Q: What does HSE06 on r²SCAN geometries give for a Ga atom (bonded to 4 O at 1.81 to 1.87 Å) in amorphous indium-gallium oxide (1:5 In:Ga) (non-defective cell, melt-quench realization 4) (remark: such values missed their lab check; a learned potential made the glass)?
A: The quadrupole coupling C_Q of ⁷¹Ga is 10.6 MHz.